Calculated properties

CsPd4Sb2 (space group Cmmm, No. 65) by r2SCAN+rVV10 => average volume per atom 24.2 Å^3/atom
ScFe4Si2 (space group Pnnm, No. 58) by PBE => crystallographic density Dx 5.99 g/cm³, E_hull (compound itself excluded from the hull) -6 meV/atom, atomisation energy per atom 5.20 eV atom⁻¹, density of states at the Fermi level 0.71 per eV per atom
PbCdTeO6 (space group P42nm, No. 102) by r2SCAN+rVV10 => crystallographic density Dx 7.72 g/cm³, atomisation energy per atom 3.84 eV atom⁻¹
cattierite (CoS2) by r2SCAN => transport spin polarization for the optimal current direction 0.0 %, maximum altermagnetic splitting ΔE_max 0.00 eV, mean altermagnetic spin-splitting energy ⟨ΔE⟩ 0.000 eV, E(lowest non-altermagnetic order) − E(lowest altermagnetic order) -85.2 meV per magnetic atom
Ba2Sb (space group I4/mmm, No. 139) by PBE => crystallographic density Dx 4.41 g/cm³, E_hull (compound itself excluded from the hull) 162 meV/atom, atomisation energy per atom 2.90 eV atom⁻¹, density of states at the Fermi level 0.60 per eV per atom [observed: Ba2Sb (La2Sb type, I4/mmm): density 5.23 g/cm³ (X-ray diffraction)]
C5H10N2Cl2 (space group Pbcn, No. 60) by r2SCAN+D4 => theoretical minimum direct band gap 3.93 eV
PtPb2 (space group I4/mcm, No. 140) by r2SCAN => shear modulus of elasticity 15 GPa, elastic modulus 43 GPa
Ga3P4H3 (space group R3m, No. 160) by r2SCAN => crystallographic density Dx 3.30 g/cm³, atomisation energy per atom 3.16 eV atom⁻¹
PbPtF6 (space group R-3m, No. 166) by HSE06 under pressure (with r2SCAN's cells and pressures) => HSE06 volume deformation potential of the minimum direct band gap -1.36 eV
Li2LuAsS (space group P3m1, No. 156) by r2SCAN => crystallographic density Dx 5.24 g/cm³, E_hull (compound itself excluded from the hull) 78 meV/atom, atomisation energy per atom 4.17 eV atom⁻¹
Nb3BeB5 (space group P-62m, No. 189) by PBE => crystallographic density Dx 6.62 g/cm³, E_hull (compound itself excluded from the hull) -28 meV/atom, atomisation energy per atom 6.95 eV atom⁻¹, density of states at the Fermi level 0.24 per eV per atom
Zn2NBr (space group Pna21, No. 33) by HSE06 => total magnetic moment per atom 0.00 μ_B/atom